Within MACE-MPA-0 (machine-learned potential), Ta₂CrFe in P4₂/mmc is found to have a ΔH_f of -0.14 eV atom⁻¹.
Tl4MoS4 in P-43m was studied in MACE-MPA-0 (machine-learned potential), where its v_L (polycrystal) equals 1.658 km/s, its speed of sound (shear waves, polycrystal) equals 0.451 km/s and its elastic Debye temperature θ_D equals 49.64 K.
Within MACE-MPA-0 (machine-learned potential), AgCuAlInS₄ in I4̄ is found to have a Voigt–Reuss–Hill shear modulus of 20.58 GPa, a modulus of elasticity (Hill average) of 55.70 GPa, a C11 of 79.22 GPa, a C12 of 58.27 GPa, a C13 of 53.84 GPa and a C33 of 79.36 GPa.
AlNF in C2/m (on the lattice of InNF) was studied in TASK, where its effective mass of electrons equals 0.60 m0.
SrIrNi in Imma was studied in r²SCAN, where its V/N equals 17.8 Å^3/atom.
Within GGA-PBEsol, SrCaMgPAs in Cmc2₁ (+1.2% biaxial strain in the (100) plane) (remark: doubtful: two programs disagree under PBEsol) is found to have a harmonic mean of the directional hole effective masses of 1.196 m0.
SrMg₂Hg₆ in Immm was studied in HSE, where its V/N equals 25.3 Å^3/atom.
RuRhNiCu in Cmm2 was studied in HSE, where its computed bandgap energy equals 0.00 eV.
PdS₆Br₂ in P1̄ (-1% uniaxial strain along [001]) was studied in SCAN, where its computed bandgap energy equals 1.29 eV.
TaPd₆Sb in P4/mmm was studied in HSE, where its computed bandgap energy equals 0.00 eV.
Within r2SCAN+rVV10, C₂H₆Hg in P2₁/c (at 1 GPa) is found to have an effective mass of electrons of 0.99 m0.
La2Zr2O7 in Fd-3m (-1% biaxial strain in the (001) plane) was studied in HISS (remark: doubtful), where its harmonic mean of the directional hole effective masses equals 0.820 m0.
SnSSe in P6₃mc (+2% biaxial strain in the (0001) plane) was studied in r2SCAN+D3(BJ) (remark: without LO-TO splitting), where its highest-frequency Γ mode without LO–TO splitting equals 317 cm-1.
Hf₃TaMn₄ in P4/mmm was studied in RPA@PBEsol (remark: doubtful: it includes the strain energy of another functional's geometry), where its ΔH_f equals -0.14 eV atom⁻¹.
Within rev-vdW-DF2, N in P1̄ (-1.5% uniaxial strain along [010]) is found to have a strain energy of 0.201 meV atom⁻¹ and a uniaxial stress (tension positive) of -0.041 GPa.
Hf2SiGe in Fm-3m (at 12 GPa) was studied in SCAN, where its near-Fermi-level density of states (DOS, window half-width ≈ 0.2 eV) equals 1.032 states/eV per atom and its average band velocity magnitude at E_F equals 3.961 10⁵ m/s.
Within r2SCAN+rVV10, C6H8N2O3 in C2/c (at 6 GPa) is found to have an effective mass of electrons of 2.44 m0.
Within AM05, BaSrAgSb in F4̄3m (remark: without LO-TO splitting) is found to have a highest-frequency Γ mode without LO–TO splitting of 107 cm-1.
Within GGA-PBEsol, RuNi₆Cu in P4/mmm (remark: without LO-TO splitting) is found to have a highest-frequency Γ mode without LO–TO splitting of 295 cm-1.
AlTa₂Nb₄ in C2/m was studied in GGA-PBEsol, where its ΔH_f equals -0.05 eV atom⁻¹.
RbKSc₂S₄ in P6̄m2 was studied in r²SCAN, where its V/N equals 23.7 Å^3/atom.
Cd3Hg3S2Te4 in Pm was studied in Stillinger-Weber (force field), where its V/N equals 30.6 Å^3/atom.
Within HSE, V₂RuNi₃ in P4/mmm (remark: without LO-TO splitting) is found to have a highest-frequency Γ mode without LO–TO splitting of 280 cm-1.
Within GGA-PBEsol, Ta₂Re in I4/mmm is found to have a near-Fermi-level density of states (DOS, window half-width ≈ 0.2 eV) of 0.357 states/eV per atom, an average band velocity magnitude at E_F of 7.665 10⁵ m/s, a Voigt–Reuss–Hill shear modulus of 132.0 GPa, a modulus of elasticity (Hill average) of 340.1 GPa, a C11 of 461.5 GPa and a C12 of 179.2 GPa.
BaSrHf₂O₆ in P4/mmm was studied in HSEsol, where its computed bandgap energy equals 5.11 eV.
C₁₄H₂₀MnN₂O₁₀ in P1̄ was studied in DD-RSH-CAM, where its magnetic moment per atom equals 0.11 μ_B/atom.
Within HSE, cubic spinel ZnGa₂O₄ (+0.5% biaxial strain in the (001) plane) is found to have a computed bandgap energy of 4.30 eV.
O1-NiO2 in P-3m1 (-1.6% uniaxial strain along [1-100]) was studied in HSE06+D3 (remark: doubtful: two programs disagree under rVV10), where its lattice constant c equals 4.614 Å.
LaCdPO in R3̄m was studied in r²SCAN, where its ΔH_f equals -2.02 eV atom⁻¹.
Within optB86b-vdW, AgRu7 in Fm-3m (remark: doubtful) is found to have a near-Fermi-level density of states (DOS, window half-width ≈ 0.2 eV) of 1.276 states/eV per atom.
Within MACE-MPA-0+D3(BJ) (machine-learned potential), Ga2STe2 in C2/m (+1.2% shear strain between [001] and [010]) is found to have a strain energy of 0.120 meV atom⁻¹ and a τ of 0.107 GPa.
ZrS₃ in Cmcm was studied in MN12-SX, where its computed lowest direct bandgap equals 2.020 eV. Measurements on ZrS3 (ZrSe3 type, P21/m) find a smallest direct gap of 2.57 eV (single crystal, E perpendicular to b, optical absorption).